At the r²SCAN+rVV10 level, monoclinic C2H5AgN2O5 (space group P2_1/c) shows an Ag-site Vzz of -10.7 ×10²¹ V/m² and a quadrupole asymmetry parameter for silver of 0.51.

At the r²SCAN+rVV10 level, NaPbInTe3 (space group P21/m) shows a Na-site Vzz of 1.15 ×10²¹ V/m², a quadrupole asymmetry parameter for sodium of 0.01, a magnitude of e²qQ/h at the Na site of 2.89 MHz, a highest Na NQR frequency of 1.44 MHz, a Pb-site Vzz of -12.9 ×10²¹ V/m² and a quadrupole asymmetry parameter for lead of 0.15.

According to r²SCAN, Ta2Ni2Ga (space group Cmmm) has a Ta-site Vzz of -5.10 ×10²¹ V/m², a quadrupole asymmetry parameter for tantalum of 0.80, a magnitude of e²qQ/h at the Ta site of 391 MHz, a highest Ta NQR frequency of 78.1 MHz, a Ni-site Vzz of 4.27 ×10²¹ V/m² and a quadrupole asymmetry parameter for nickel of 0.70.

According to r²SCAN+rVV10, monoclinic KHgAsSe3 (space group P2_1/m) has a K-site Vzz of -0.81 ×10²¹ V/m², a quadrupole asymmetry parameter for potassium of 0.04, a magnitude of e²qQ/h at the K site of 1.18 MHz, a highest K NQR frequency of 0.589 MHz, an As-site Vzz of -12.0 ×10²¹ V/m² and a quadrupole asymmetry parameter for arsenic of 0.19.